DFT results

PBEsol on r2SCAN geometries gives Ag migration by the vacancy mechanism in OsAl (space group Pm-3m) (on Os's site, paired with a vacancy of Os) (remark: not checked against measurements) a solute-vacancy binding energy (positive if they attract) of 0.26 eV.
RPBE on r2SCAN geometries gives vacancy-mediated Hf diffusion in cubic AuAl2 intermetallic (space group Fm-3m) (substitutional on the Al site, paired with V_Al) (remark: not checked against measurements) a solute-vacancy binding energy (positive if they attract) of 0.08 eV.
PBEsol on r2SCAN geometries gives Li migration by the vacancy mechanism in HfB2 (space group P6/mmm) (on Hf's site, paired with a vacancy of Hf) (remark: not checked against measurements; may not be converged with the cell's size) a solute-vacancy binding energy (positive if they attract) of -0.57 eV.
r2SCAN predicts that vacancy-mediated Ir diffusion in tetragonal NbAl3 intermetallic (space group I4/mmm) (substitutional on the Al site, paired with V_Al) (remark: not checked against measurements) has a solute-vacancy binding energy (positive if they attract) of -0.18 eV.
optB86b-vdW on r2SCAN geometries predicts that vacancy-mediated Ni diffusion in cubic CoSi2 (cobalt silicide) (space group Fm-3m) (Ni substituting for Si together with an Si vacancy as the initial state, whose lowest-energy solute-vacancy complex places Ni on an Co site) (remark: not checked against measurements; the host rearranges differently round the pair and the lone vacancy) has a solute-vacancy binding energy (positive if they attract) of 0.29 eV.
RPBE on r2SCAN geometries gives vacancy-mediated Fe diffusion in orthorhombic RhSi (rhodium silicide) (space group Pnma) (substitutional on the Rh site, paired with a Rh vacancy, b < a < c setting) (remark: not checked against measurements) a solute-vacancy binding energy (positive if they attract) of 0.11 eV.
r2SCAN predicts that vacancy-mediated Ni diffusion in cubic ScAl intermetallic (space group Pm-3m) (substitutional on the Al site, paired with V_Al) (remark: not checked against measurements) has a solute-vacancy binding energy (positive if they attract) of 0.09 eV.
r2SCAN gives vacancy-mediated La diffusion in hexagonal MoP (molybdenum phosphide) (space group P-6m2) (substitutional on the Mo site, paired with V_Mo) (remark: not checked against measurements; a structure wasn't relaxed in its final electronic state) a solute-vacancy binding energy (positive if they attract) of 0.56 eV.
PBEsol on r2SCAN geometries predicts that vacancy-mediated Fe diffusion in hexagonal V2AlC (vanadium aluminum carbide) (space group P63/mmc) (substitutional on the Al site, paired with V_Al) (remark: not checked against measurements) has a solute-vacancy binding energy (positive if they attract) of -0.07 eV.
RPBE on r2SCAN geometries gives vacancy-mediated Bi diffusion in cubic ZrN (zirconium nitride) (space group Fm-3m) (substitutional on the N site, paired with V_N) (remark: not checked against measurements) a solute-vacancy binding energy (positive if they attract) of 0.18 eV.
PBEsol on r2SCAN geometries gives vacancy-mediated Mn diffusion in cubic NbC (niobium carbide) (space group Fm-3m) (substitutional on the C site, paired with V_C) (remark: not checked against measurements; the ideal crystal is unstable in this method) a solute-vacancy binding energy (positive if they attract) of 0.24 eV.
RPBE on r2SCAN geometries predicts that vacancy-mediated Sc diffusion in cubic TaC (tantalum carbide) (space group Fm-3m) (substitutional on the Ta site, paired with V_Ta) (remark: not checked against measurements) has a solute-vacancy binding energy (positive if they attract) of -0.10 eV.
PBEsol on r2SCAN geometries gives vacancy-mediated Cr diffusion in orthorhombic Ni2Si (nickel silicide) (space group Pnma) (substitutional on the Ni site, paired with a Ni vacancy, b < a < c setting) (remark: not checked against measurements) a solute-vacancy binding energy (positive if they attract) of 0.10 eV.
r2SCAN gives Cd migration by the vacancy mechanism in TiC (space group Fm-3m) (on Ti's site, paired with a vacancy of Ti) (remark: not checked against measurements) a solute-vacancy binding energy (positive if they attract) of 2.74 eV.
RPBE on r2SCAN geometries predicts that vacancy-mediated Sb diffusion in cubic NiAl intermetallic (space group Pm-3m) (substitutional on the Al site, paired with V_Al) (remark: not checked against measurements; in the lowest pair an atom of Ni has filled the Al vacancy and left its own site empty) has a solute-vacancy binding energy (positive if they attract) of 0.64 eV.
optB86b-vdW on r2SCAN geometries gives vacancy-mediated Rh diffusion in hexagonal TaSi2 (tantalum silicide) (space group P6222) (substitutional on the Ta site, paired with V_Ta) (remark: not checked against measurements) a solute-vacancy binding energy (positive if they attract) of 0.24 eV.